First-principles data

r2SCAN+rVV10 run on single Mo atom adsorbed on the Ta(110) surface at a biaxial tensile strain of 1.5% finished: nearest-neighbor Ta distance at the lowest-energy site = 2.47 Å, vertical distance above the outermost atom of the clean surface, at the minimum-energy site = 1.65 Å, Bader charge at the preferred adsorption site = -0.56 e, absolute Hirshfeld spin moment of the adatom at its most stable site = 0.00 Bohr magnetons